According to MVS, Hf3N (R-3c, rhombohedral) has a mean density of states in a window of roughly ±0.2 eV centred on E_F of 0.544 states/eV per atom.
At the HSE06 hybrid DFT level, the Mo4W5 (1 1 0) surface (I4/mmm, tetragonal) (13.3 Å film) shows a mean density of states in a window of roughly ±0.2 eV centred on E_F of 0.491 states/eV per atom.
At the GGA-PBEsol level, the Au4Pd3Y (1 0 0) surface (I4/mmm, tetragonal) (6.1 Å film) (remark: doubtful) shows a mean density of states in a window of roughly ±0.2 eV centred on E_F of 0.433 states/eV per atom.
According to SCAN+rVV10, Ge2MgPdSr (I-4m2, tetragonal) has a mean density of states in a window of roughly ±0.2 eV centred on E_F of 0.324 states/eV per atom.
According to r2SCAN meta-GGA, a (10-10) film of BaSr2Au6 (about 7 Å thick ({11-20} on the underlying hexagonal axes), with Ag for the outermost Au) has a mean density of states in a window of roughly ±0.2 eV centred on E_F of 0.302 states/eV per atom.
According to PBEsol+SOC, the (110) surface of CrNi5 (P4/mmm) (5.2 Å film) (remark: doubtful) has a mean density of states in a window of roughly ±0.2 eV centred on E_F of 1.700 states/eV per atom, a maximum site-projected spin moment of 2.383 Bohr magnetons and a largest magnitude of the atomic orbital moment μ_L of 0.088 Bohr magnetons.
At the rMS-RPBEl level, the SnTa (0 0 1) surface (P2_13, cubic) (5.4 Å film) shows a mean density of states in a window of roughly ±0.2 eV centred on E_F of 0.668 states/eV per atom.
At the GGA-PBEsol level, the BiInMg2 (0 0 1) surface (Pmmn, orthorhombic) (10.5 Å film) (remark: doubtful) shows a mean density of states in a window of roughly ±0.2 eV centred on E_F of 0.428 states/eV per atom.
At the HSEsol level, the MnRuScSi2 (1 0 0) surface (I-4m2, tetragonal) (3.9 Å film) shows a mean density of states in a window of roughly ±0.2 eV centred on E_F of 0.349 states/eV per atom, an electron spin polarization in an energy window around E_F of 40.25 % and a maximum site-projected spin moment of 4.133 Bohr magnetons.
At the HISS level, the (010) surface of Zr3N2 (Immm) (9.0 Å film) shows a mean density of states in a window of roughly ±0.2 eV centred on E_F of 0.270 states/eV per atom.
At the r²SCAN+SOC level, the PdTa (1 0 0) surface (P4/nmm, tetragonal) (6.6 Å film) shows a mean density of states in a window of roughly ±0.2 eV centred on E_F of 1.156 states/eV per atom.
At the r2SCAN meta-GGA level, the Au2BiY2 (1 0 0) surface (P4/mbm, tetragonal) (11.8 Å film) (remark: doubtful) shows a mean density of states in a window of roughly ±0.2 eV centred on E_F of 0.630 states/eV per atom.
According to vdW-DF-cx, the In3Ni (1 0 0) surface (P4_2/mnm, tetragonal) (13.5 Å film) has a mean density of states in a window of roughly ±0.2 eV centred on E_F of 0.539 states/eV per atom.
According to HSE06 hybrid DFT, Ni3Sb2Sn2 (Cm, monoclinic) has a mean density of states in a window of roughly ±0.2 eV centred on E_F of 0.316 states/eV per atom.
At the GGA-PBEsol level, the AuPtRhTi (1 0 0) surface (I-4m2, tetragonal) (9.9 Å film) shows a mean density of states in a window of roughly ±0.2 eV centred on E_F of 0.740 states/eV per atom.
According to GGA-PBEsol, Co2ZnSi (P4/mmm) has a mean density of states in a window of roughly ±0.2 eV centred on E_F of 0.517 states/eV per atom, an average v_F of 3.247 10⁵ m/s, an isotropic shear modulus μ (Hill approximation) of 92.24 GPa, a VRH-averaged elastic modulus E of 240.8 GPa, a single-crystal elastic constant C11 of 339.3 GPa and a single-crystal elastic constant C12 of 131.0 GPa.
According to GGA-PBEsol, a (110) film of InGaBi2 (about 13 Å thick (on the ordered crystal's own axes), with P for the outermost Bi) (remark: doubtful) has a mean density of states in a window of roughly ±0.2 eV centred on E_F of 0.414 states/eV per atom.
At the GGA-PBEsol level, the (11-20) surface of LaHfGe3 (P63/mmc) (9.6 Å film) shows a mean density of states in a window of roughly ±0.2 eV centred on E_F of 0.405 states/eV per atom.
According to HSE06 hybrid DFT, the As2MoTa (10-10) surface (P-3m1, trigonal) (5.7 Å film) has a mean density of states in a window of roughly ±0.2 eV centred on E_F of 0.603 states/eV per atom.
At the GGA-PBEsol level, the FeNiPdPt (11-20) surface (R3m, rhombohedral) (8.0 Å film) shows a mean density of states in a window of roughly ±0.2 eV centred on E_F of 1.248 states/eV per atom, an electron spin polarization in an energy window around E_F of -62.32 % and a maximum site-projected spin moment of 3.121 Bohr magnetons.
At the r2SCAN meta-GGA level, Co3Ru (P-6m2, hexagonal) shows a mean density of states in a window of roughly ±0.2 eV centred on E_F of 0.951 states/eV per atom, an average v_F of 3.288 10⁵ m/s, an electron spin polarization in an energy window around E_F of -24.75 % and a maximum site-projected spin moment of 1.861 Bohr magnetons.
At the SG4 level, the MoNbW4 (1 0 0) surface (C2/m, monoclinic) (11.7 Å film) shows a mean density of states in a window of roughly ±0.2 eV centred on E_F of 0.676 states/eV per atom.
According to DFT-LDA, the Co3Ru2 (1 0 0) surface (C2/m, monoclinic) (3.6 Å film) has a mean density of states in a window of roughly ±0.2 eV centred on E_F of 1.928 states/eV per atom, an electron spin polarization in an energy window around E_F of -25.84 % and a maximum site-projected spin moment of 1.751 Bohr magnetons.
According to DFT-LDA, the Ba3Ga4Si2 (1 1 0) surface (C2/m, monoclinic) (16.2 Å film) has a mean density of states in a window of roughly ±0.2 eV centred on E_F of 0.522 states/eV per atom.
At the WC level, MnMoNbTa (P4mm, tetragonal) shows a mean density of states in a window of roughly ±0.2 eV centred on E_F of 0.715 states/eV per atom and an average v_F of 4.502 10⁵ m/s.
According to BLYP, the Au3Sb2Sn2 (1 1 0) surface (C2/m, monoclinic) (12.1 Å film) has a mean density of states in a window of roughly ±0.2 eV centred on E_F of 0.473 states/eV per atom.
At the HSE06 hybrid DFT level, a film, in (100) orientation, of Ag2CuMg (about 10 Å thick ({110} on the underlying tetragonal axes)) shows a mean density of states in a window of roughly ±0.2 eV centred on E_F of 0.290 states/eV per atom.
According to EV93, Rh4Al (I4/m) has a mean density of states in a window of roughly ±0.2 eV centred on E_F of 1.007 states/eV per atom.
According to r²SCAN+SOC, the (001) surface of La2Sb (P4/nmm) (9.0 Å film) has a mean density of states in a window of roughly ±0.2 eV centred on E_F of 1.427 states/eV per atom.
At the GGA-PBEsol level, the (001) surface of Mg4CuGa (C2/c) (4.8 Å film) shows a mean density of states in a window of roughly ±0.2 eV centred on E_F of 0.414 states/eV per atom.
According to HSE03, the MnTa2 (0 0 1) surface (I4/mmm, tetragonal) (19.3 Å film) has a mean density of states in a window of roughly ±0.2 eV centred on E_F of 0.465 states/eV per atom.
At the r2SCAN meta-GGA level, V4Fe5Ga (P4/mmm) (remark: doubtful) shows a mean density of states in a window of roughly ±0.2 eV centred on E_F of 0.949 states/eV per atom, an electron spin polarization in an energy window around E_F of -8.56 % and a maximum site-projected spin moment of 2.480 Bohr magnetons.